Computed values

- Cu6GaBi (space group Pmm2): DFT-PBE atomic volume 14.7 Å3/atom
- Al2NiTi (space group P3m1): DFT-PBE (remark: without LO-TO splitting) top zone-centre optical mode 328 cm-1
- GeNiPdSi (space group Pm): DFT-PBE (remark: doubtful: it includes the strain energy of another functional's geometry) ΔHf -0.38 eV/atom
- O2Si (space group I4_1/amd): DFT-PBEsol calculated band gap Eg 6.09 eV [measured: O2Si (hexagonal, P3121): band gap = 8.9 eV (direct)]
- AgC2ZnZr (space group I-4m2), at 1.5 GPa: DFT-PBE atomic volume 18.8 Å3/atom
- cubic perovskite F3KNi: RPBE (remark: doubtful) atomic volume 13.9 Å3/atom
- ReSSe (space group P-1), ε_biax = +2% in the (001) plane: PBE+D3(BJ) (remark: doubtful) effective mass of electrons 0.71 mₑ
- Mg2O8Pt3 (space group R-3m), ε_biax = +1% in the (10-10) plane: DFT-PBEsol calculated minimum direct band gap 1.743 eV
- CN3Nb2Sc2 (space group R-3m), ε_biax = -1% in the (0001) plane: DFT-PBEsol (0001) out-of-plane strain 0.645 %
- fluorite-type LaH2 (space group Fm-3m): PW91 single-crystal elastic constant C44 48.76 GPa, Poisson's ratio νH in the Hill approximation 0.266, polycrystalline P-wave velocity 4.550 km/s, aggregate shear-wave velocity VS 2.569 km/s, Debye temperature from elastic wave velocities 344.3 K [measured: Debye temperature = 243 K]
- B3CCo3Zr (space group P6_3/m): DFT-PBE cell length a 7.176 angstrom, c 3.244 angstrom
- InLa2Ni2 (space group P4/mbm), shear strain of +3% between the [110] and [001] directions: DFT-r2SCAN nearest-neighbor distance averaged over all atoms 2.793 angstrom, smallest first-neighbour distance of nickel 2.536 angstrom, longest Ni bond length in the first coordination shell 3.052 angstrom